1. HgMg3Se3Te (R3m, no. 160): DFT (LDA) (remark: doubtful: it includes the strain energy of another functional's geometry) formation energy -0.87 eV per atom
2. GaIr2Mn (P4/mmm, no. 123): r2SCAN+rVV10 magnetic moment 1.00 μB per atom
3. InMg2Rh4Zr (P4/mmm, no. 123): PET-OMat-S (machine-learned potential) shear modulus (Hill average) 64.53 GPa, Young's modulus (Hill average) 167.8 GPa, elastic constant C11 229.6 GPa, elastic constant C12 86.02 GPa, elastic constant C13 104.0 GPa, elastic constant C33 210.3 GPa
4. Sr2HfSnO6 (C2/m), on the lattice of Sr2TiSnO6: DD-r2SCANH computed smallest direct gap 7.966 eV